Calculated properties

| compound | symmetry | system | method | volume [A^3/atom] |
|---|---|---|---|---|
| Co2Pd | I4/mcm | - | PET-OMat-S (machine-learned potential) | 14 |
| cubic AlP | - | - | PET-OMAD-S+D3(BJ) (machine-learned potential) | 20 |
| BrSbZn2 | R3m | - | PBE+D3(BJ) | 29 |
| YScAlN3 | P3m1 | - | PET-OMAD-S+D3(BJ) (machine-learned potential) | 11 |
| Hf3N4O6Zr3 | Cm | uniaxially strained by +2% along [010] | DFT-r2SCAN | 14 |
| GeSiS2Se2 | P1 | P1 order with 58% unlike pairs | PET-OMAD-S (machine-learned potential) | 24 |
| GeSi | P3m1 | - | Tersoff (force field) | 21 |
| Re2SSe3 | P-6m2 | - | PBE+D3(BJ) | 18 |